Computed values

MgO(111) (fluorinated, initial bridging F: 13.1 nm⁻², O replaced: 1.1 nm⁻², 2 F added per O removed), 0.92 nm² supercell
functional: r²SCAN+rVV10
remark: a rebuilt layer, which a real surface needn't reach; from a provisional projection
mean ICOHP of the intact back bonds to F before the modification (lifted surface Mg bonded to 1 F of the added atoms): -1.32 eV
mean ICOHP of the intact back bonds to F after the modification (lifted surface Mg bonded to 1 F of the added atoms): -1.22 eV